At the B2GP-PLYP-D3(BJ)//ωB97X-D3(BJ) level, the gas-phase dissociative electron attachment e⁻ + Pt(vtms)(CO)2 → Pt(CO)2⁻ + SiMe3(vinyl) (vtms: vinyltrimethylsilane) (remark: not checked against measurements) shows a thermodynamic energy threshold E_thr at 0 K of 0.52 eV.
According to CCSD(T)//ωB97X-D3(BJ), the gas-phase dissociative electron attachment e⁻ + Ta(SiH3)Cl4 → Ta(SiH3)Cl3 + Cl⁻ (remark: not checked against measurements) has a thermodynamic energy threshold E_thr at 0 K of 0.33 eV.
At the ωB97M-V//ωB97X-D3(BJ) level, the gas-phase dissociative ionization e⁻ + Cr(CO)5(CNMe) → Cr(CO)5⁺ + CNMe + 2 e⁻ (CNMe: methyl isocyanide) (remark: far from the other functionals; the double hybrid and the other functionals disagree; a ground state's spin is unsure) shows a thermodynamic energy threshold E_thr at 0 K of 9.25 eV.
According to CCSD(T)//ωB97X-D3(BJ), the gas-phase ion-pair formation e⁻ + GaMe(NHtBu) → Ga(NHtBu)⁺ + CH3⁻ + e⁻ (remark: not checked against measurements) has a thermodynamic energy threshold E_thr at 0 K of 8.83 eV.
According to CCSD(T)//ωB97X-D3(BJ), the gas-phase electron–AsH2(NiPr2) collision process yielding the AsH(NiPr2)⁺ fragment ion, a neutral H atom and 2 free electrons (remark: not checked against measurements) has a thermodynamic energy threshold E_thr at 0 K of 9.14 eV.
According to B2GP-PLYP-D3(BJ)//ωB97X-D3(BJ), the gas-phase dissociative electron attachment e⁻ + BBr3(NHMe2) → BBr2(NHMe2)⁻ + Br (remark: not checked against measurements) has a thermodynamic energy threshold E_thr at 0 K of 3.81 eV.
According to B2GP-PLYP-D3(BJ)//ωB97X-D3(BJ), the gas-phase dissociative electron attachment e⁻ + Te(NH2)(NHtBu) → Te(NH2) + NHtBu⁻ (remark: not checked against measurements) has a thermodynamic energy threshold E_thr at 0 K of 1.42 eV.
At the CCSD(T)//ωB97X-D3(BJ) level, the gas-phase dissociative ionization e⁻ + TiCl4(OH2) → TiCl4 + H2O⁺ + 2 e⁻ (remark: not checked against measurements; some of this molecule's thresholds have a large triples correction) shows a thermodynamic energy threshold E_thr at 0 K of 12.85 eV.
According to CCSD(T)//ωB97X-D3(BJ), the gas-phase dissociative ionization e⁻ + TeMe(NEt2) → Te(NEt2)⁺ + CH3 + 2 e⁻ (remark: not checked against measurements; a ground state's spin is unsure) has a thermodynamic energy threshold E_thr at 0 K of 9.25 eV.
At the r²SCAN-D4//ωB97X-D3(BJ) level, the gas-phase ion-pair formation e⁻ + Se(OiPr)2 → Se(OiPr)⁻ + OiPr⁺ (rearranged) + e⁻ (remark: not checked against measurements) shows a thermodynamic energy threshold E_thr at 0 K of 6.26 eV.
According to B2GP-PLYP-D3(BJ)//ωB97X-D3(BJ), the gas-phase ion-pair formation e⁻ + HfH(NMe2) → HfH⁻ + NMe2⁺ (rearranged) + e⁻ (remark: not checked against measurements; the spin-orbit correction may lower a closed shell slightly too much) has a thermodynamic energy threshold E_thr at 0 K of 9.72 eV.
At the r²SCAN-D4//ωB97X-D3(BJ) level, the polar dissociation of an isolated Cr(CO)5(PF3) molecule to Cr(CO)4(PF3)⁻ and CO⁺ by electron impact (remark: not checked against measurements) shows a thermodynamic energy threshold E_thr at 0 K of 13.27 eV.
According to B2GP-PLYP-D3(BJ)//ωB97X-D3(BJ), the gas-phase ion-pair formation e⁻ + SiCl3(iPr-amd) → SiCl3⁻ + iPr-amd⁺ (rearranged) + e⁻ (iPr-amd: N,N'-diisopropylacetamidinato) (remark: not checked against measurements) has a thermodynamic energy threshold E_thr at 0 K of 6.93 eV.
At the r²SCAN-D4//ωB97X-D3(BJ) level, the gas-phase dissociative ionization e⁻ + Si(NMe2)3 → Si(NMe2)2 + NMe2⁺ (rearranged) + 2 e⁻ (remark: not checked against measurements) shows a thermodynamic energy threshold E_thr at 0 K of 8.02 eV.
According to r²SCAN-D4//ωB97X-D3(BJ), the gas-phase ion-pair formation e⁻ + SnMe2(NMe2) → SnMe2⁻ + NMe2⁺ (rearranged) + e⁻ (remark: not checked against measurements) has a thermodynamic energy threshold E_thr at 0 K of 6.69 eV.
At the r²SCAN-D4//ωB97X-D3(BJ) level, the gas-phase ion-pair formation e⁻ + ScH(NMe2)2 → ScH(NMe2)⁻ + NMe2⁺ (rearranged) + e⁻ (remark: not checked against measurements) shows a thermodynamic energy threshold E_thr at 0 K of 9.01 eV.